First-principles data

| compound | case | method | remark | result |
|---|---|---|---|---|
| Zn at the Σ19 (331)[1-10] symmetric tilt grain boundary in fcc Cu | most stable site, one solute atom per 1.11 nm² | r²SCAN | - | shortest Zn-Cu distance from the solute 2.54 Å; Bader charge of the Zn solute 0.27 e; Voronoi volume of the Zn solute 12.4 Å³ |
| clean α-Al$_{2}$O$_{3}$(1$\bar{1}$02) | surface O atom (bonded to H and 3 Al; donating an H bond to O; 0.1 Å above the adsorbate-free surface's top heavy atom) beside reacted acetic acid (split into C2H3O2 (on Al) and H (on O)), θ = 0.82 nm⁻² | r2SCAN ΔSCF on r2SCAN+rVV10 geometries | other products may be lower | core-level O 1s binding energy (from the vacuum level of the adsorbate-free surface, calibrated to one measured line) 538.13 eV; core-level O 1s binding-energy shift (relative to the substrate's own line) 2.12 eV; initial-state part of the O 1s shift (relative to the substrate's own line) 1.49 eV; final-state (screening) part of the O 1s shift (relative to the substrate's own line) 0.63 eV |